Computed values

MnCoCuZn (F-43m) by DFT-r2SCAN (remark: metallic, and in good metals electrons carry most of the heat) => bulk modulus divided by modulus of rigidity 2.11, speed of sound (longitudinal) 5.30 km/s, S-wave velocity VS 2.85 km/s, mean sound velocity vm 3.19 km/s, Debye temperature TD 411 K, minimum lattice thermal conductivity κ_min 1.1 W/m-K
orthorhombic Ti5Al3 (#65) by DFT-r2SCAN (remark: metallic, and in good metals electrons carry most of the heat) => bulk modulus divided by modulus of rigidity 1.66, speed of sound (longitudinal) 6.92 km/s, S-wave velocity VS 4.00 km/s, mean sound velocity vm 4.44 km/s, Debye temperature TD 520 K, minimum lattice thermal conductivity κ_min 1.3 W/m-K
monoclinic Cr(SeO3)2 (#14) by r²SCAN+U => bulk modulus divided by modulus of rigidity 1.45, speed of sound (longitudinal) 4.22 km/s, S-wave velocity VS 2.53 km/s, mean sound velocity vm 2.80 km/s, Debye temperature TD 343 K, minimum lattice thermal conductivity κ_min 0.87 W/m-K
tetragonal Ba2MgGa3Sn4 (#115) by DFT-r2SCAN (remark: metallic, and in good metals electrons carry most of the heat) => bulk modulus divided by modulus of rigidity 2.15, speed of sound (longitudinal) 3.50 km/s, S-wave velocity VS 1.88 km/s, mean sound velocity vm 2.09 km/s, Debye temperature TD 206 K, minimum lattice thermal conductivity κ_min 0.44 W/m-K